PtPdCd2 (space group No. 12) | PET-OMAD-S (machine-learned potential) | lowest Γ-point phonon frequency excluding acoustic modes (imaginary reported as negative): 89.03 cm^-1